DFT results

Compound, Space group, System, Method, Remark, Computed band gap [eV]
RuTa8(110) slab, #139, 6.9 Å film, HSE06, -, 0.00
Ca2RaSb2, #164, -, HSE06, -, 1.86
CuCaP2(100) slab, #63, 10.2 Å film, HSE06, -, 0.00
TiMo8, I4/mmm, "(110) surface, 13.3 Å film", HISS, -, 0.00
TaNbS5, C2, -, evGW0@r²SCAN, -, 1.02
NaPSe3, C2/m, "(110) surface, 12.0 Å film", PBEsol, -, 1.29
La2PdAl6, -, "(10-10) film, about 10 Å thick (on the ordered crystal's own axes)", r2SCAN, -, 0.00
Ba2TeSeS2, #6, -, HSEsol, -, 1.17
CuNi5(110) slab, #123, 3.5 Å film, r²SCAN+rVV10, -, 0.00
RhNiP, P4/nmm, -, HSE06, -, 0.00
Ni2Pt, -, "slab cut parallel to the (010) plane, about 11 Å thick, with Co for the outermost Ni", r2SCAN, -, 0.00
In2Ga2Se5Te, Cm, "sheet, 2 layers", r²SCAN+D4, doubtful: the gap is so narrow that the bands may be crossed or inverted, 0.03
TiHf2Se2Te4, #12, -, HSE06+D3(BJ), -, 0.00
NbZr4N4, #87, -, BLYP, -, 0.00
Cd2AgCu3Ge2S4Se4, #5, -, r2SCAN, -, 0.44
InLaCa2Se3S, #6, -, r²SCAN0, -, 1.17